Simulation summary

Formula; Space group; Theory; Remark; Magnetic moment [μ_B/atom]
LiThNF2; I41/amd; r²SCAN+rVV10; -; 0.0
AgAu₂In₂ intermetallic; #164; r2SCAN; -; 0.0
cesium rubidium phosphide (CsRb₂P); #194; r²SCAN+rVV10; -; 0.0
GdOF; Cmcm; r2SCAN; -; 0.0
TiNbGa; P63/mmc; r2SCAN; -; 0.0
RbCr5Te4Se4; C2/m; r2SCAN; -; 1.1
Fe3CoB2; Fmm2; PBE; -; 1.1
RbCrCl2; P4/mmm; r2SCAN; -; 0.0
lutetium vanadium antimonide (Lu₆VSb₂); #174; r2SCAN; -; 0.4
lanthanum europium scandium oxide (LaEuScO₄); #107; r2SCAN; the magnetic order is undecided; 1.0
BHF₂; #92; r²SCAN+D4; -; 0.0
PaCCl; P4/nmm; r²SCAN+rVV10; -; 0.0
NiSi(OH)₆; #146; r²SCAN+U+rVV10; the magnetic order is undecided; 0.1
palladium(II) oxide chloride (Pd₂OCl₂); #141; r²SCAN+rVV10; -; 0.0
FeSc₂O₅H; #164; r²SCAN+rVV10; -; 0.0
chromium(III) vanadate (CrVO₄); #65; PBE; -; 0.5
bismuth cadmium vanadium oxide (BiCd₂VO₆); #36; r²SCAN+rVV10; -; 0.0
cesium lanthanum sulfide (CsLaS₂); #194; r²SCAN+rVV10; -; 0.0
LuY₂Fe₃Al₃ intermetallic; #166; r2SCAN; -; 0.0
thallium mercury fluoride (TlHgF₃); #161; HSE06; -; 0.0
Pb2InBr5; I4/mcm; r²SCAN+rVV10; -; 0.0
sodium indium sulfide (Na₅InS₄); #59; r2SCAN; -; 0.0
sodium copper iron oxide (NaCuFe₂O₄); #7; r2SCAN; -; 0.0
Li₄HgAs₂Se₈; #81; r2SCAN; -; 0.0
rubidium barium iodide (RbBaI₃); #148; r²SCAN+rVV10; -; 0.0
YScH₂Br₄; #6; r²SCAN+rVV10; -; 0.0
lanthanum silver tin sulfide (La₃AgSnS₇); #173; HSE06; -; 0.0
rubidium silver mercury telluride (RbAgHgTe₂); #156; HSEsol; -; 0.0
lithium indium tin oxide (LiInSnO₄); #74; r2SCAN; -; 0.0
praseodymium chromate(V) (PrCrO₄); #141; r²SCAN+U; 4f moments left out; 0.0
L12 lanthanum tristannide; #221; PBE; -; 0.0
MoO3; Ama2; r²SCAN+rVV10; -; 0.0